formula  case  functional  remark  result
an isolated pair of neutral Cl and Hf atoms  lowest electronic state found, classical scattering by the repulsive part of the potential, by centre-of-mass energy  scalar-relativistic LDA  not checked against measurements  momentum transfer cross-section σmt at a collision energy of 100 eV 4.08 Å²; momentum transfer cross-section σmt at a collision energy of 300 eV 2.51 Å²; momentum transfer cross-section σmt at a collision energy of 1000 eV 1.33 Å²; momentum transfer cross-section σmt at a collision energy of 3000 eV 0.691 Å²
gaseous Hf(NMe2)3(OtBu)  -  PBE0-D3(BJ)  -  Hf-L bond length (L bound through N) 2.034 Å; Hf-L bond length (L bound through O) 1.927 Å; q(Hf) of the central atom, IAO 1.41 e; q_Bader(Hf), central atom 2.50 e
gaseous Si(nBu)F3  name: butyltrifluorosilane  PBE0-D3(BJ)//ωB97X-D3(BJ)  this method's mean absolute error is over its lab check's limit; the ion is at best metastable; a dipole-bound anion wouldn't show in this basis  electron affinity (adiabatic) -0.82 eV
hydroxylated monoclinic ZrO2(-111) with 4.5 bridging OH nm⁻²  reaction Ru(tmm)(CO)3 → Ru(tmm)(CO)2* + CO (Ru(tmm)(CO)3 = tricarbonyl(trimethylenemethane)ruthenium) at a full inhibitor layer of 3-hexyne (bound by hexyne + H* → C6H11*; 3.0 per nm²), less one molecule per cell,, 1.33 nm² cell  HSE06-D3(BJ)//r2SCAN+rVV10  not checked against measurements; the reference layer relaxed to a lower form; the separated products may be too high  reaction energy from the separated reactants to the separated products 1.58 eV